DFT results

aqueous Si-N scission of Si(NH₂)(OH)₂-N(SiH₃)₂ (SiN cluster model) by 2 HF, associative mechanism, 3 additional explicit waters, preformed etchant complex at 1 mol/L | LC-ωPBE-D3(BJ)/SMD//B3LYP-D4 (remark: this method missed its lab check) | Gibbs energy of the third intermediate relative to the separated reactants (adduct, 25 °C): -37.5 kJ/mol | Gibbs energy of the fourth transition state relative to the separated reactants (3 H transfers, 25 °C): -2.9 kJ/mol | Gibbs energy of the fourth intermediate relative to the separated reactants (adduct, 25 °C): -51.5 kJ/mol | Gibbs energy of the fifth transition state relative to the separated reactants (Si-N breaks, 25 °C): -35.1 kJ/mol | Gibbs energy of the product complex relative to the separated reactants (25 °C): -85.7 kJ/mol
the aqueous cleavage of the Si-O bond of Si(NH2)3-OSiH3 (a cluster model of silicon oxynitride) by H2F3⁻, 3 further explicit waters, etchant at 1 mol/L, associative path | LC-ωPBE-D3(BJ)/SMD//B3LYP-D4 (remark: this method missed its lab check) | Gibbs energy of the third intermediate relative to the separated reactants (adduct, 25 °C): -52.3 kJ/mol | Gibbs energy of the fourth transition state relative to the separated reactants (Si-O breaks and H transfer, 25 °C): -2.0 kJ/mol | Gibbs energy of the product complex relative to the separated reactants (25 °C): -45.9 kJ/mol
Si–N bond cleavage by aqueous H₂PO₄⁻ in the silicon nitride cluster model Si(NH₂)F₂-NHSiH₃, 3 extra explicit H2O, [etchant] = 1 M, associative pathway | r2SCAN-D4/SMD//B3LYP-D4 (remark: this method missed its lab check) | Gibbs energy of the third intermediate relative to the separated reactants (adduct, 25 °C): -25.2 kJ/mol | Gibbs energy of the fourth transition state relative to the separated reactants (2 H transfers, 25 °C): -29.9 kJ/mol | Gibbs energy of the fourth intermediate relative to the separated reactants (adduct, 25 °C): -61.3 kJ/mol | Gibbs energy of the fifth transition state relative to the separated reactants (Si-N breaks, 25 °C): -33.6 kJ/mol | Gibbs energy of the product complex relative to the separated reactants (25 °C): -63.6 kJ/mol
aqueous reaction of HF with Si(NH₂)₂(OH)–NHSiH₃ (a molecular model of silicon nitride) to cleave the Si–N linkage, 6 extra explicit H2O, [etchant] = 1 M, associative pathway | PBE0-D3(BJ)/SMD//B3LYP-D4 (remark: this method missed its lab check) | Gibbs energy of the third intermediate relative to the separated reactants (adduct, 25 °C): -47.4 kJ/mol | Gibbs energy of the fourth transition state relative to the separated reactants (Si-F forms, 25 °C): -6.1 kJ/mol | Gibbs energy of the fourth intermediate relative to the separated reactants (adduct, 25 °C): -54.5 kJ/mol | Gibbs energy of the fifth transition state relative to the separated reactants (H transfer, 25 °C): -28.5 kJ/mol | Gibbs energy of the fifth intermediate relative to the separated reactants (adduct, 25 °C): -29.3 kJ/mol | Gibbs energy of the sixth intermediate relative to the separated reactants (adduct, 25 °C): -24.7 kJ/mol